Computed values

Formula & Symmetry & Case & Theory & E$_{vac}$ − E$_F$ [eV] \\
\hline
orthorhombic ordered Ta$_{0.5}$Nb$_{0.5}$O$_2$ & No. 65 & (001) facet & r2SCAN & 3.56 \\
rhombohedral Pt$_2$Te$_3$ & No. 166 & (0001) facet & r²SCAN+rVV10 & 4.67 \\
orthorhombic Pr$_2$Ni$_7$P$_4$ & No. 31 & (010) facet, no spin & r2SCAN & 3.51 \\
monoclinic Sc$_5$HfC$_4$ & No. 12 & (001) facet & r2SCAN & 2.88 \\
orthorhombic Zr$_3$NiN & No. 63 & (011) facet, no spin & r2SCAN & 3.55 \\
monoclinic La$_2$Ir$_2$In & No. 15 & (11$\bar{3}$) facet & r2SCAN & 3.11 \\
rhombohedral YNi$_6$Ge$_4$ & No. 166 & (11$\bar{2}$3) facet & r2SCAN & 4.15 \\
tetragonal Ta$_5$W$_4$ & No. 139 & (110) facet & r²SCAN+rVV10 & 4.97 \\